Calculated properties

| crystal | symmetry | method | magnetic moment [μ_B/atom] |
|---|---|---|---|
| Al3HfN5Zn | No. 160 | r2SCAN+rVV10 | 0.00 |
| Mo2O8RbSc | No. 164 | r²SCAN | 0.00 |
| GaNH2 | P-3m1 | r2SCAN+D4 | 0.00 |
| Cl4In2Mg | No. 139 | r2SCAN+rVV10 | 0.00 |
| BePtZn | No. 194 | r²SCAN | 0.00 |
| As3Ba2Cu3Na | No. 189 | r²SCAN | 0.00 |
| BBrSe3Tl4 | No. 160 | GGA-PBEsol | 0.00 |
| N2Sr2Y | No. 166 | GGA-PBEsol | 0.00 |
| La4O4SSe | No. 164 | r²SCAN | 0.00 |
| Ba2CeO6Pb | No. 148 | r2SCAN+rVV10 | 0.00 |
| YHg2Pb | P4/mmm | r²SCAN | 0.00 |
| KNaP2O6 | P1 | r2SCAN+rVV10 | 0.00 |
| copper(II) sulfide | No. 160 | GGA-PBEsol | 0.00 |
| La2(N2)(CN2) | R-3m | r2SCAN+rVV10 | 0.00 |
| P2ThZn | No. 156 | r²SCAN | 0.00 |
| In2LiMoZr2 | No. 123 | r²SCAN | 0.00 |
| BPt2 | No. 194 | r2SCAN+rVV10 | 0.00 |
| La2IO6Cl | P21/c | r²SCAN | 0.00 |
| KLiO | Cmce | r2SCAN+U | 0.00 |
| BeHfRh2 | No. 225 | r²SCAN | 0.00 |
| O7Rb2Ti3 | No. 12 | r²SCAN | 0.00 |
| NaSnBi | P63mc | r2SCAN+rVV10 | 0.00 |
| KRbSe | No. 189 | r2SCAN+rVV10 | 0.00 |
| LiInGa | Pnma | r²SCAN | 0.00 |